| Formula | Space group | Functional | Highest spin moment in any atom-centred sphere [μ_B] |
|---|---|---|---|
| MgCoCl$_{4}$ | P2/m | r2SCAN+U+rVV10 | 2.68 |
| Mg$_{5}$CrRh$_{6}$ | Immm | DFT-r2SCAN | 2.61 |